Simulation summary

Formula; Symmetry; Case; Method; Aggregate shear-wave velocity V_S [km/s]; Θ_D (elastic) [K]; measured
MgZnO2; P3m1; +1.5% biaxial strain in the (0001) plane; DFT-PBEsol; 3.119; 456.7; -
cubic ZrIn3N4 (zirconium indium nitride); Pm-3m, No. 221; -; PET-OMAD-S (machine-learned potential); 3.360; 478.7; -
tetragonal Nb2FeRuSb2 (niobium iron ruthenium antimonide); P-4m2, No. 115; -; DFT-PBEsol; 2.939; 373.0; -
beta-Mg2Si; -; +0.8% uniaxial strain along [111]; DFT-PBEsol; 4.683; 555.2; unstrained Mg2Si (Fm-3m): Debye temperature = 398 K
BeZnSe2; R3m; +1.5% biaxial strain in the (0001) plane; DFT-PBEsol; 2.748; 335.1; -
B2PSb; R3m; +1% biaxial strain in the (0001) plane; DFT-PBEsol; 4.676; 622.3; -
cubic LuTi3H8 (lutetium titanium hydride); Pm-3m, No. 221; -; PET-OMAD-S (machine-learned potential); 2.453; 415.8; -
GaAl2P2As; I-4m2; -; SCAN; 3.918; 468.5; -